Ba3BiBr3 [Pm-3m] by r2SCAN+rVV10 → enthalpy of formation -2.01 eV per atom
Mn4Fe3ZnC2 [I4/mmm] by r2SCAN → enthalpy of formation 0.04 eV per atom